First-principles data

Q: What does transition-state theory on optB88-vdW//r2SCAN+rVV10 give for the reaction O-H* + Mo(PhEt)2 → O-Mo(PhEt)(PhEt·H)* (Mo(PhEt)2 = bis(ethylbenzene)molybdenum) at a full inhibitor layer of (dimethylamino)trimethylsilane (bound by SiMe3(NMe2) + H* → SiC3H9* + C2H7N; 2.8 per nm²) on amorphous SiO2 with 4.1×10¹⁴ OH/cm² (surface cell area 1.45 nm², p = 10 Pa) (remark: not checked against measurements; a spectator ligand has slipped on or left its metal; an unconfirmed saddle; one patch of a glass that a learned potential made; the slab has a lower form; with estimated vibrations)?
A: The Arrhenius activation energy of the reaction from the adsorbed state (250 °C) is 3.52 eV, the log10 of the rate constant of the reaction from the adsorbed state in s⁻¹ (250 °C) is -21.2, the log10 of the reverse rate constant in s⁻¹ (250 °C) is 9.8 and the log10 of the forward rate per site in s⁻¹, ignoring the reverse reaction (250 °C) is -27.2.

Task: estimate the transition-state theory on HSE06-D3(BJ)//r2SCAN+rVV10 result for the reaction GeH4 → GeH3* + H* (with the H going to the surface's N, opening one of the surface's Si-N bonds) on amorphous Si3N4 with 4.3×10¹⁴ cm⁻² NH2 and 4.3×10¹⁴ cm⁻² NH (surface cell area 1.16 nm², p = 10 Pa) (remark: r2SCAN+rVV10 missed its lab check on sticking probabilities; its edge-sharing tetrahedra may be unusually reactive; one patch of a glass that a learned potential made; the slab has a lower form).
Answer: Arrhenius activation energy of the reaction from the adsorbed state (250 °C) 1.06 eV, log10 of the rate constant of the reaction from the adsorbed state in s⁻¹ (250 °C) 1.9, log10 of the reverse rate constant in s⁻¹ (250 °C) 6.3 and log10 of the forward rate per site in s⁻¹, ignoring the reverse reaction (250 °C) -4.9